Calculations on 4H-Ge (P63/mmc) (+3% shear strain between [0001] and [11-20]) with DFT-PBEsol yield a ΔE vs. the undeformed cell of 2.482 meV atom⁻¹ and a shear stress of 1.171 GPa. Calculations on Ag7Al3 (C2/m) (+0.75% shear strain between [001] and [010]) with DFT-r2SCAN yield a ΔE vs. the undeformed cell of 0.180 meV atom⁻¹ and a shear stress of 0.459 GPa. Calculations on CoNi3Al4 (Pmmm, no. 47) (ε_biax = +2% in the (100) plane) with MACE-MPA-0 (machine-learned potential) yield a ΔE vs. the undeformed cell of 5.695 meV atom⁻¹ and a mean biaxial stress (tension positive) of 3.834 GPa. Calculations on Cu2CdO4 (I41/a, no. 88) (ε_biax = +1.5% in the (001) plane) with MACE-MPA-0 (machine-learned potential) yield a ΔE vs. the undeformed cell of 2.659 meV atom⁻¹ and a mean biaxial stress (tension positive) of 2.423 GPa. With PET-OMat-S+D3(BJ) (machine-learned potential), we obtain for NaCaLuH6 (P-6) (+1.6% biaxial strain in the (11-20) plane, other dimensions held) a ΔE vs. the undeformed cell of 2.148 meV atom⁻¹ and a mean biaxial stress (tension positive) of 2.052 GPa. Calculations on Sr2RhCoSi2 (P-4m2, no. 115) (ε_biax = +1.2% in the (001) plane) with PET-OMat-S (machine-learned potential) yield a ΔE vs. the undeformed cell of -2.970 meV atom⁻¹ and a mean biaxial stress (tension positive) of 1.041 GPa. Calculations on Ga4NP3 (P3m1, no. 156) (uniaxial strain ∥ [1-100]: -1%) with GFN1-xTB (tight binding) yield a ΔE vs. the undeformed cell of 0.633 meV atom⁻¹ and a stress along the uniaxial loading direction (positive for tension) of -1.022 GPa. Calculations on anti-CdCl2-type cesium oxide (ε_biax = +3% in the (0001) plane) with r2SCAN+D3(BJ) (remark: doubtful: it relaxed to a cell whose proportions differ from the given one's by over 8%) yield a ΔE vs. the undeformed cell of 4.217 meV atom⁻¹ and a mean biaxial stress (tension positive) of 0.666 GPa.